compound  space group  case  functional  remark  result
gas-phase dissociative electron attachment e⁻ + NiCl2(py) → NiCl(py)⁻ + Cl  -  py: pyridine  PBE0-D3(BJ)//ωB97X-D3(BJ)  not checked against measurements  thermodynamic threshold (T = 0 K) 2.31 eV
wurtzite GaN with Sc on 33.3% of the cation sites  -  (0001) film at -2% biaxial strain, one quasi-random Ga32Sc16N48 cell  DFT (LDA)  not checked against measurements  static dielectric constant in the c-plane, strain-clamped 10.66; ε33^S (static) 12.38
clean tungsten (110) surface  -  bis(acetylacetonato)dicarbonylruthenium adsorbed, surface cell area 1.48 nm²  r2SCAN+rVV10  crowded by its periodic images; the adsorbed molecule has a nearly broken bond  molecular adsorption energy (negative if bound) -5.97 eV
SO2 adsorbed on bare C54-TiSi2(001)  -  coverage 0.64 per nm², intact  optB88-vdW  the thin slab distorts; the surface is metastable, as it has a lower form; at best metastable, as a reacted form is lower in r2SCAN+rVV10  minimum O-Ti distance between adsorbate O and surface Ti 2.04 angstrom
clean ruthenium (0001) surface  -  reaction SiMe3(NEt2) → C7H18NSi* + H* (by C-H scission; SiMe3(NEt2) = (diethylamino)trimethylsilane), 10 Pa gas pressure, 1.01 nm² cell  transition-state theory on rev-vdW-DF2//r2SCAN+rVV10  this method missed its lab check on sticking probabilities  activation energy of the reaction from the adsorbed state, from the local Arrhenius slope at 250 °C 0.29 eV; log10[k(250 °C)/s⁻¹] for the adsorbed precursor state reacting 9.1; log10(k_rev/s⁻¹) at 250 °C 3.2; decadic logarithm of the reaction probability per incident molecule at 250 °C -0.7
SiO₂-covered Si(001)  -  O atom (bonded to 2 Si at 1.63 to 1.65 Å with an angle of 136°; 2.8 Å from the defect's centre; 1.9 Å into the amorphous SiO2 from the interface) at a Si dangling bond (backed by three O) with added SH (charge 0; 3.3 Å into the amorphous SiO2 from the interface) in a stack  hybrid DFT (HSE06)  one small model of the interface  ground-state IAO charge of O -0.91 e
InGaZnO₄ in the amorphous state  -  O atom (bonded to 2 In, 1 Ga and 1 Zn; to 1 In and 2 Ga without the defect; 2.39 Å from the defect) at an O vacancy holding one H (charge -1; as H on metal; the missing O was bonded to 1 In and 2 Ga; nearest metals Ga at 1.5 Å, Zn at 1.6 Å, Zn at 2.3 Å, Ga at 2.5 Å and Ga at 3.0 Å)  DFT (r2SCAN)  such values missed their lab check; a learned potential made the glass; metals trap two of the electrons, and in HSE06 such forms are almost never as stable as charge +1  ¹⁷O QCC (C_Q) -3.59 MHz; quadrupole asymmetry parameter η 0.13
reaction Mo((CH3)3CN)2(N(CH3)2)2* → Mo((CH3)3CN)(N(CH3)2)2* + (CH3)3CN* on Si-terminated hexagonal MoSi2(10-11)  -  -  harmonic transition-state theory on RPBE//rev-vdW-DF2  the saddle has no imaginary mode on a rigid slab  log₁₀(k_−1/s⁻¹), reverse step, per site with θ = 1 for each reacting adsorbate, T = 300 °C -10.1; log10 of the reaction probability per gas-surface collision at 300 °C -29.2
gaseous CBrI3⁻  -  doublet, anion of: bromotriiodomethane  ωB97X-D3(BJ)  -  lowest Hirshfeld atomic spin density among the I atoms 0.09; highest Hirshfeld atomic spin density on any I atom 0.45
a-In–Ga–Zn–O with cation ratio In:Ga:Zn = 1:3:2  -  Ga atom (bonded to 4 O; 3.29 Å from the defect) at an O vacancy holding two H (charge 0; as two H on metals; the missing O was bonded to 1 In, 1 Ga and 2 Zn; nearest metals Zn at 1.7 Å, Ga at 1.9 Å, Zn at 2.3 Å, In at 2.4 Å and Zn at 3.5 Å)  DFT (r2SCAN)  such values missed their lab check; a learned potential made the glass  ⁷¹Ga quadrupolar coupling constant C_Q 8.6 MHz; quadrupole asymmetry parameter η 0.76
H atom transfer from adsorbed CH₃C(CH₃)NH to the Al-terminated Al₃Ta(110) surface, leaving CH₃C(CH₃)N*  -  -  optB88-vdW//rev-vdW-DF2  not checked against measurements  reaction energy at infinite separation of the adsorbed species -0.25 eV
SiGe oxide etching by HF₂⁻(aq) (cluster Ge(OH)₂F-OSiH₃, Ge-O bond broken)  -  3 additional explicit water molecules, 1 M etchant, associative mechanism  ωB97M-V/SMD//B3LYP-D4  this method missed its lab check  gas-phase electronic energy term in the Gibbs free energy barrier ΔG‡ at 25 °C 95.6 kJ/mol; continuum solvation component of the Gibbs free energy barrier at 25 °C -58.4 kJ/mol; contribution of the zero-point energy change to the free energy of activation at 25 °C -8.1 kJ/mol; thermal enthalpy component of the free energy barrier at 25 °C -0.7 kJ/mol; entropic contribution (−TΔS‡) to the Gibbs free energy of activation at 25 °C 2.6 kJ/mol
gaseous MoCp2Cl2  -  name: dichlorobis(cyclopentadienyl)molybdenum  binary-encounter-Bethe (BEB) theory on Hartree-Fock orbitals with an ωB97M-V threshold  not checked against measurements; Hartree-Fock's electronic state may differ from DFT's  total electron-impact ionization cross section Q_ion(50 eV) 31.3 Å²; total electron-impact ionization cross section Q_ion(70 eV) 32.9 Å²; total electron-impact ionization cross section Q_ion(100 eV) 31.8 Å²; total electron-impact ionization cross section Q_ion(200 eV) 25.0 Å²; total electron-impact ionization cross section Q_ion(500 eV) 14.6 Å²; total electron-impact ionization cross section Q_ion(1000 eV) 8.82 Å²
F_ad on free-standing puckered single-layer SnS  -  -  rev-vdW-DF2  one charge is never the lowest in HSE06 (negative U); such values missed their lab check  donor level (+1/0) above Ev 0.55 eV; donor level (+1/0) below Ec 0.96 eV; ε(+1/0) − E_vac -4.24 eV; acceptor level (0/-1) above Ev 0.41 eV; acceptor level (0/-1) below Ec 1.09 eV; ε(0/-1) − E_vac -4.38 eV
the reaction MoO2Cl2* → MoOCl2* + O* on Si-terminated Mo3Si(110)  -  -  optB88-vdW//rev-vdW-DF2  the same calculation in rev-vdW-DF2 missed its lab check; it probably has a faster way to split  reaction barrier measured from the adsorbed reactant 0.70 eV; transition-state energy referenced to the vapor-phase reactant -2.26 eV
intermediate in the aqueous cleavage of the Si-O bond of Si(OH)-O at a corner of the cube Si8O12, whose other corners bear H (a cluster model of SiO2) by HF  -  3 further explicit waters, etchant at 1 mol/L, associative path; at this point: adduct  ωB97M-V/SMD//B3LYP-D4  -  bond order (Wiberg) of the Si–O linkage to the departing fragment 0.66; IAO partial charge of the central Si 1.89 e; IAO atomic charge on the departing O atom -1.00 e; new-bond Si–F Wiberg index 0.35
gas-phase dissociative ionization e⁻ + GeCl3(dmp) → GeCl3⁺ + dmp + 2 e⁻  -  dmp: 3-dimethylaminopropyl  PBE0-D3(BJ)//ωB97X-D3(BJ)  not checked against measurements  thermodynamic threshold (T = 0 K) 11.80 eV
free-standing brookite TiO₂(001) slab with 6 cation layers  -  orientation given for a 9.2 × 5.4 × 5.1 Å bulk cell, each surface carrying 3 adsorbed H₂O per 50 Å²  r2SCAN+rVV10  not checked against measurements  distance between cation planes 1 and 2, counting inward from the surface (average of top and bottom faces) 2.561 angstrom; distance between cation planes 2 and 3, counting inward from the surface (average of top and bottom faces) 2.563 angstrom; distance between cation planes 3 and 4, counting inward from the surface (average of top and bottom faces) 2.554 angstrom
Al1 Ru1  #221  step running parallel to [011] on Al-terminated (100) terraces, vicinal (3 1̄ 1), 6.3 Å terraces, step height one layer, no reconstruction, stoichiometric, lowest-energy PBEsol edge termination at mid-range μ, minimum edge CN = 6 on Al, for Al with CN = 6 within 3.09 Å  DFT (PBEsol)  -  displacement u⊥ from the bulk lattice site (normal to the vicinal plane, positive outwards) -0.21 angstrom; mean bond strain with respect to the bulk crystal -2.2 %
the aqueous cleavage of the P-O bond of PO(OH)2-OSi(OH)3 (a cluster model of phosphosilicate glass) by water  -  3 further explicit waters, in pure water, associative path  ωB97M-V/SMD//B3LYP-D4  this method missed its lab check  electronic energy of the entrance-channel complex relative to the separated-reactant asymptote -82.0 kJ/mol; ΔE_elec of TS1 (P–O formation, H transfer) vs. separated reactants 53.5 kJ/mol; electronic energy of formation of the first intermediate (adduct) from the isolated reactants 43.3 kJ/mol; electronic energy of the hydrogen-transfer transition state (TS2) referenced to the infinitely separated reactants 41.6 kJ/mol; electronic energy change on forming the second intermediate (an adduct) from the isolated reactants 12.7 kJ/mol; relative electronic energy of TS3 (P–O scission with H transfer, separated reactants = 0) 43.7 kJ/mol
tetragonal (P42/nmc) Hf₀.₅Zr₀.₅O₂:Be with Be at a cation-site fraction of 3.12% and compensating V_O at an O-site fraction of 1.56%  -  lattice-matched to the polar phase's (001) plane under 0% biaxial strain, own minimum-energy orientation, cation disorder from a single Zr₁₆Hf₁₅BeO₆₃ SQS  DFT (PBEsol)  not checked against measurements; the tetragonal cell is distorted, and is tetragonal only on average  pseudocubic short-axis length 5.033 angstrom; median of the three pseudocubic lattice parameters 5.061 angstrom; largest of the three pseudocubic cell lengths 5.237 angstrom
a-In–Ga–Zn–O with cation ratio In:Ga:Zn = 5:1:6  -  O atom (bonded to 3 In and 1 Ga; 3.36 Å from the defect) at interstitial H (charge +1; as a hydroxyl; nearest metals Zn at 2.4 Å, Zn at 2.4 Å, In at 2.5 Å, Zn at 2.8 Å and In at 2.9 Å)  DFT (r2SCAN)  not checked against measurements; a learned potential made the glass; without the cell's charged background, about 0.2 eV higher per unit of positive charge; with the core hole its sign may differ  initial-state contribution to the O 1s binding energy shift from the average over O atoms in the defect-free film 0.12 eV; O 1s BE shift (initial state only, same atom, defective minus pristine) 0.03 eV
vacancy-compensated Gd-doped Pca2₁ ZrO₂, Gd on 6.25% of cation sites and vacancies on 1.56% of O sites  -  (111) film, +2% biaxial strain, Zr₃₀Gd₂O₆₃ SQS cell, homogeneous polarization switching via the tetragonal phase  DFT (r2SCAN)  the same calculation in r2SCAN+rVV10 missed its lab check; the tetragonal structure is distorted; real films switch at far lower fields  Ec,int from the path's maximum slope, forward direction 8.6 MV/cm; intrinsic coercive field from max. dE/dP along the path, backward switching 7.3 MV/cm
trigonal IrTe₂  -  -  r2SCAN + Boltzmann transport with electron-phonon scattering  this method missed its lab check; without dispersion, so weakly bound layers or chains may lie too far apart  phonon-limited electrical resistivity along a at 295 K 38.7 micro-ohm cm; c-axis phonon-limited resistivity at 295 K 80.7 micro-ohm cm; electron-phonon resistivity ρe-ph at 295 K (inverse of the orientationally averaged conductivity) 46.8 micro-ohm cm; carrier mean free path of the electrons at 295 K, as the ρλ product over the electron-phonon resistivity 2.99 nm
Mo  #229  randomly distributed C interstitials, 6.0 defects per 100 lattice sites, static lattice, directionally averaged  PBEsol + Kubo-Greenwood  not checked against measurements  residual electrical resistivity 33.1 micro-ohm cm; concentration-normalised residual resistivity of the defects 5.5 μΩ cm per % of sites
amorphous Ga-Zn oxide (Ga:Zn = 1:5)  -  Ga atom (neighbours O at 1.80, 1.82, 1.83 and 1.93 Å; nearest metal Zn at 3.00 Å; 4.48 Å from the defect) at an O vacancy (charge +1; the missing O was bonded to 5 Zn; nearest metals Zn at 2.2 Å, Zn at 2.2 Å, Zn at 2.3 Å, Zn at 2.4 Å and Zn at 2.7 Å)  HSE06 on r2SCAN geometries  a learned potential made the glass; it may ionize in a larger cell; this form is never the stable one in HSE06  s-orbital spin population in the atom's PAW sphere 0.002 electrons; atomic p spin population (PAW sphere) 0.003 electrons; nd↑ − nd↓ in the atom's PAW sphere 0.001 electrons
the gas-phase ion-pair formation e⁻ + Si(tBu)Cl3 → SiCl3⁻ + tBu⁺ + e⁻  -  -  ωB97M-V//ωB97X-D3(BJ)  not checked against measurements  thermodynamic threshold (T = 0 K) 7.32 eV
amorphous Al2O3 with 7.2 OH per nm²  -  reaction O-H* + Mo(NtBu)2(NMe2)2 → O-Mo(NtBu)(NHtBu)(NMe2)2* (Mo(NtBu)2(NMe2)2 = bis(tert-butylimido)bis(dimethylamido)molybdenum), 2.22 nm² cell  r2SCAN+rVV10  one patch of a glass that a learned potential made; the slab has a lower form  dTS(H–N) of the bond formed in the reaction 1.29 angstrom; dTS(Mo–O) of the bond formed in the reaction 2.07 angstrom; O–H separation at the saddle point for the bond that breaks 1.18 angstrom; lower bound for the imaginary normal-mode frequency of the first-order saddle point 239 1/cm
a-In–Ga–Zn–O with cation ratio In:Ga:Zn = 1:3:6  -  Zn atom (neighbours O at 1.90, 1.94 and 2.08 Å; H at 1.72 Å; nearest metal In at 2.84 Å; 1.72 Å from the defect) at an O vacancy holding two H (charge 0; as two H on metals; the missing O was bonded to 1 In, 1 Ga and 1 Zn; nearest metals Ga at 2.2 Å, Zn at 2.2 Å, In at 2.3 Å, Zn at 3.3 Å and Zn at 3.5 Å)  r2SCAN ΔSCF  not checked against measurements; a learned potential made the glass  Zn 2p binding energy relative to the average for zinc in the defect-free film 0.24 eV
Ga₂O₃ in the amorphous state  -  Ga atom (neighbours O at 1.89, 1.94, 1.99 and 2.04 Å; nearest metal Ga at 2.94 Å; 2.64 Å from the defect) with the most spin in its sphere at an O vacancy holding one H (charge 0; as H on metal; the missing O was bonded to 3 Ga; nearest metals Ga at 1.8 Å, Ga at 2.0 Å, Ga at 2.6 Å, Ga at 2.7 Å and Ga at 3.0 Å)  DFT (r2SCAN)  not checked against measurements; a learned potential made the glass; it may ionize in a larger cell; this method's Ga and In couplings were 30 to 70% too small in two measured radicals; the isotropic part lacks core polarization; this form is never the stable one in HSE06  ⁶⁹Ga isotropic hyperfine coupling constant 2743 MHz; smallest-magnitude principal component of the ⁶⁹Ga HFC tensor 2697 MHz; principal ⁶⁹Ga hyperfine coupling constant of intermediate magnitude 2700 MHz; ⁶⁹Ga hyperfine tensor eigenvalue of greatest magnitude 2834 MHz
gas-phase dissociation AlH(NHtBu) → Al(NHtBu) + H  -  -  ωB97M-V//ωB97X-D3(BJ)  not checked against measurements  bond strength (BDE, 0 K) 1.63 eV
F_O in amorphous In-Ga-Zn-O (In:Ga:Zn = 2:1:1)  -  O site, pre-defect bonds 1.91/1.95 Å to Zn and 2.18/2.28 Å to In, EF = EC, vs. ½F₂ and ½O₂  HISS  a learned potential made the glass; not checked against measurements; one site in one model; includes a lasting rearrangement of the glass  charged-state formation energy (q = -1) 1.08 eV